Compound	Space group	Case	Functional	Result
La5As4Te	Immm	-	r2SCAN+rVV10	L* value 64; colour parameter a* 2; CIELAB yellow-blue coordinate b* 0.00; colour coordinate C* (CIELAB) 2
SrMo(BO3)2	R-3	-	r2SCAN+U	mass density 4.25 g/cc
V6Cr5Ru	Immm	99Ru Mössbauer resonance	r2SCAN	Ru Mössbauer isomer shift with respect to ruthenium metal 0.26 mm/s; quadrupolar coupling constant at the Ru nucleus 0.03 mm/s
BaPd3Ge	Imma	-	r2SCAN	Ba-site Vzz 4.01 ×10²¹ V/m²; barium electric field gradient (EFG) asymmetry parameter 0.97; Ba NQCC (absolute value) 22.9 MHz; highest NQR transition frequency for Ba 13.1 MHz; Ge-site Vzz -10.9 ×10²¹ V/m²; germanium electric field gradient (EFG) asymmetry parameter 0.07